Computed values

We ran r²SCAN on Te3Y8 (space group C2/m, #12) (biaxial ε∥ = +2%, (100) plane) and found that its maximum first-shell Y–neighbour separation r_max is 4.189 angstrom and its strain component in the direction normal to (100) is -1.355 %.

When Br4Cl2LuY (space group C2, #5) (biaxial ε∥ = +0.75%, (001) plane) is calculated with HSE06+D3, the maximum first-shell Y–neighbour separation r_max is 2.800 angstrom and the strain component in the direction normal to (001) is -0.251 %.

When CuSe6Y3 (space group P-1, #2) (+3% uniaxial strain parallel to [001]) is calculated with r²SCAN, the maximum first-shell Y–neighbour separation r_max is 3.016 angstrom and the average lateral strain is -0.960 %.

When Al6ScY2Zn6 (space group Fmmm, #69) (+1.2% uniaxial strain parallel to [001]) is calculated with r²SCAN, the maximum first-shell Y–neighbour separation r_max is 3.409 angstrom and the average lateral strain is -0.272 %.

We ran r²SCAN on Co2Mg3Y4 (space group P2/m, #10) (-1.5% uniaxial strain parallel to [100]) and found that its maximum first-shell Y–neighbour separation r_max is 2.917 angstrom and its average lateral strain is 0.572 %.

We ran r²SCAN on SnTe4Y4 (space group C2/m, #12) (biaxial ε∥ = +1.5%, (100) plane) and found that its maximum first-shell Y–neighbour separation r_max is 3.173 angstrom and its strain component in the direction normal to (100) is -1.034 %.

We ran r²SCAN on O6SnY2Zn (space group C2/m, #12) (under 7.5 GPa) and found that its maximum first-shell Y–neighbour separation r_max is 2.296 angstrom and its relative volume variation is -4.721 %.

We ran r²SCAN on O8SiY4 (space group C2/m, #12) (under 3 GPa) and found that its maximum first-shell Y–neighbour separation r_max is 2.500 angstrom and its relative volume variation is -1.962 %.

We ran HSE06+D3 on Br4LiY (space group P2/m, #10) (+2% uniaxial strain parallel to [010]) and found that its maximum first-shell Y–neighbour separation r_max is 2.832 angstrom and its average lateral strain is -0.577 %.

We ran r²SCAN on Na4Y2ScInS8 (space group C2/m) (+1% biaxial strain in the (100) plane) and found that its maximum first-shell Y–neighbour separation r_max is 2.745 angstrom and its strain component in the direction normal to (100) is -0.513 %.

When Y4GeBiSe2 (space group Imma) (-2% biaxial strain in the (001) plane) is calculated with r²SCAN, the maximum first-shell Y–neighbour separation r_max is 3.123 angstrom and the strain component in the direction normal to (001) is 0.685 %.

When In2OY4 (space group P21/m, #11) (biaxial ε∥ = -1%, (001) plane) is calculated with r²SCAN, the maximum first-shell Y–neighbour separation r_max is 2.208 angstrom and the strain component in the direction normal to (001) is 0.786 %.

When YCu2BiO2Se2 (space group Cmm2) (at 5 GPa) is calculated with r²SCAN, the maximum first-shell Y–neighbour separation r_max is 2.261 angstrom and the relative volume variation is -4.954 %.